First-principles data

| Formula | Space group | Case | Theory | Remark | Result |
|---|---|---|---|---|---|
| amorphous InGaZnO<sub>4</sub> cooled from the melt at 3 K/ps | - | O atom (of a hydroxyl; neighbours Ga at 1.95 Å (which has 5 O), In at 2.14 Å (6 O); H at 0.982 Å; 0.98 Å from the defect) at interstitial H (charge +1; as a hydroxyl; nearest metals Ga at 2.3 Å, Ga at 2.7 Å, In at 2.8 Å, Zn at 2.9 Å and In at 3.0 Å) | HSE06 on r2SCAN geometries | such values missed their lab check; a learned potential made the glass; includes a lasting rearrangement of the glass; the sign means little, as η is near 1 | ¹⁷O C_Q 5.78 MHz; quadrupolar asymmetry parameter η<sub>Q</sub> 0.94 |
| elementary step RuO(acac)* → RuO* + acac* over the Ru(10-11) slab | - | acac: acetylacetonate | harmonic transition-state theory on optB88-vdW//rev-vdW-DF2 | the same calculation in rev-vdW-DF2 missed its lab check on barriers; DFT didn't follow the whole path | decadic logarithm of the forward rate coefficient in s⁻¹ at 200 °C 3.6; decadic logarithm of the forward rate coefficient in s⁻¹ at 300 °C 5.5; decadic logarithm of the forward rate coefficient in s⁻¹ at 400 °C 6.8; log10(k<sub>rev</sub>/s⁻¹) at 300 °C, per site at unit coverages 4.8 |
| B2 ScAg | - | r²SCAN geometry | LAK | - | G/A (ballistic) across (001) 0.702 ×10¹⁵ S/m²; G/A (ballistic) across (110) 0.797 ×10¹⁵ S/m²; G/A (ballistic) across (111) 0.845 ×10¹⁵ S/m² |
| antipolar orthorhombic ZrO<sub>2</sub> (Pbca) with 12.5% of the cations replaced by Sc and 6.25% of the anions by F | - | fully relaxed, single Zr<sub>28</sub>Sc<sub>4</sub>O<sub>60</sub>F<sub>4</sub> SQS | PBEsol | not checked against measurements | total energy relative to the ferroelectric orthorhombic phase (Pca21) -8.7 meV per formula unit |
| bare C54-TiSi2(001) | - | reaction Hf(NMe2)4 → C8H23HfN4* + H* (by C-H scission; Hf(NMe2)4 = tetrakis(dimethylamido)hafnium) at a full inhibitor layer of aniline (bound by aniline → C6H6N* + H*; 4.5 per nm²), 1.57 nm² cell, gas at 10 Pa | transition-state theory on rev-vdW-DF2//r2SCAN+rVV10 | not checked against measurements; a higher saddle may lie on the way; assumes that the H is carried off; the inhibitors move aside, over an unknown barrier; the slab has a lower form; with estimated vibrations | log10 of net reaction events per site per second at 150 °C, disregarding competing reactions -35.5; log10 of net reaction events per site per second at 250 °C, disregarding competing reactions -30.1; log10 of net reaction events per site per second at 350 °C, disregarding competing reactions -26.4 |
| Si(111) with a single hydrogen atom chemisorbed on each first-layer silicon atom | - | etch step (*Si)GeCl3 + H2O(g) → *SiH + GeCl3(OH)(g) (H2O breaking the last Ge-Si back bond), simulation cell of 1.15 nm² | r2SCAN+rVV10 | - | Ge-O distance at the transition state (a bond that the reaction forms) 1.91 Å; Si-H distance at the transition state (a bond that the reaction forms) 1.91 Å; oxygen–hydrogen separation in the transition state for the bond that breaks 1.13 Å; germanium–silicon separation in the transition state for the bond that breaks 3.34 Å; lower limit of the transition-state imaginary vibrational frequency 840 1/cm |
| 5-layer stack of BN in Ab Bc Cb Ba Ab stacking | - | anion positions in capital letters, lowest atomic plane first | rev-vdW-DF2 with spin-orbit coupling | not checked against measurements | difference in mean electrostatic potential at the atomic sites (layer 2 minus layer 1, counted from the bottom) 161.0 mV; difference in mean electrostatic potential at the atomic sites (layer 3 minus layer 2, counted from the bottom) 8.1 mV; difference in mean electrostatic potential at the atomic sites (layer 4 minus layer 3, counted from the bottom) 134.8 mV; difference in mean electrostatic potential at the atomic sites (layer 5 minus layer 4, counted from the bottom) -24.2 mV |
| HfZrO4 | P21 | Cu on Zr's site, an ordered alloy | r2SCAN with HSE06 band edges | less sure for a partly filled d or f shell; the host's gap may be too narrow; this method missed its lab check | (+/-) charge transition level above the VBM 1.08 eV; (+/-) charge transition level below the CBM 4.62 eV; (-/2-) charge transition level above the VBM 1.92 eV; (-/2-) charge transition level below the CBM 3.79 eV; (2-/3-) charge transition level above the VBM 3.74 eV; (2-/3-) charge transition level below the CBM 1.97 eV |
| zinc blende boron phosphide | No. 216 | Y<sub>B</sub> defect, chemical potentials referenced to the elemental phases | r2SCAN with HSE06 band edges | not converged with the cell's size; not checked against measurements | formation energy with the Fermi level at midgap 5.17 eV; preferred defect charge q with the electron chemical potential at mid-gap 0.00 e |
| gaseous RuF2Cl⁺ | - | quintet, cation of: chlorodifluororuthenium | ωB97X-D3(BJ) | a ground state's spin is unsure | center–ligand internuclear distance R(Ru–F) 1.803 Å; distance between Ru and Cl 2.107 Å; narrowest Cl–Ru–F angle 100 deg; maximum Cl–Ru–F valence angle 101 deg; F–Ru–F angle 159 deg |
| gaseous AsHBr2 | - | name: dibromoarsine | binary-encounter-Bethe (BEB) theory on Hartree-Fock orbitals with an ωB97M-V threshold | not checked against measurements | electron-impact TICS at 10 eV 0.00742 Å²; electron-impact TICS at 12 eV 0.571 Å²; electron-impact TICS at 15 eV 2.49 Å²; electron-impact TICS at 20 eV 5.70 Å²; electron-impact TICS at 30 eV 9.38 Å²; electron-impact TICS at 50 eV 11.8 Å² |
| *CH<sub>3</sub>CCHCCH<sub>2</sub> → *CH<sub>2</sub>CCHCCH<sub>2</sub> + *H on the Al/Sc-terminated Al<sub>3</sub>Sc(111) facet | - | - | harmonic transition-state theory on optB88-vdW//rev-vdW-DF2 | the same calculation in rev-vdW-DF2 missed its lab check on barriers | decadic logarithm of the forward rate coefficient in s⁻¹ at 200 °C 5.0; decadic logarithm of the forward rate coefficient in s⁻¹ at 300 °C 6.4; decadic logarithm of the forward rate coefficient in s⁻¹ at 400 °C 7.4; log10(k<sub>rev</sub>/s⁻¹) at 300 °C, per site at unit coverages 7.9 |